{"compound": "the gas-phase ligand exchange WH3Cl2 + BH3 → WH4Cl + BH2Cl", "method": "ωB97X-D3(BJ)", "length of the reacting W–Cl bond in the first reactant [Å]": 2.24, "Mayer's bond order for the reacting tungsten-chlorine bond in the first-listed reactant": 1.19, "q_Hirshfeld(W) in the first reactant [e]": 0.41, "B–H interatomic distance for the bond undergoing reaction in the second reactant [Å]": 1.20, "Mayer bond order of the reacting B-H bond in the second reactant": 0.98, "net atomic charge of B in the second reactant from Hirshfeld analysis [e]": 0.18}
{"compound": "gas-phase ligand exchange between WH(O)2Cl and AlH3 to form WH2(O)2 and AlH2Cl", "method": "ωB97X-D3(BJ)", "length of the reacting W–Cl bond in the first reactant [Å]": 2.26, "Mayer's bond order for the reacting tungsten-chlorine bond in the first-listed reactant": 1.08, "q_Hirshfeld(W) in the first reactant [e]": 0.77, "Al–H interatomic distance for the bond undergoing reaction in the second reactant [Å]": 1.59, "Mayer bond order of the reacting Al-H bond in the second reactant": 0.95, "net atomic charge of Al in the second reactant from Hirshfeld analysis [e]": 0.49}